Simulation summary

compound; symmetry; case; method; remark; defect formation enthalpy ΔHf [eV]
Sn4AsTe2S; P2/m, No. 10; neutral S on the Te site (S(Te)) (site 1 of 2), pure-element reservoirs, 32-atom supercell; HSE06; doubtful: it includes the strain energy of another functional's geometry; 0.04
ordered Ti2Ge0.5Si0.5; P4/mcc, No. 124; neutral Ge monovacancy (V(Ge)), pure-element reservoirs, 24-atom supercell; N12; -; 3.29